Computed values

Calculations on SbSe2 in C2/m (started as C2/m) with HSE06+D3(BJ) yield a computed band-gap energy of 1.21 eV.
Calculations on Sc5AgS8 in F-43m (+1% biaxial strain in the (111) plane, other dimensions held) with LAK yield a computed band-gap energy of 1.93 eV.
Calculations on C5H8O3S2 in P21/c (at 2 GPa) with rev-vdW-DF2 yield a computed band-gap energy of 2.85 eV.
With HSE06, we obtain for Ta3WCo8 in R3m (no spin) a computed band-gap energy of 0.00 eV.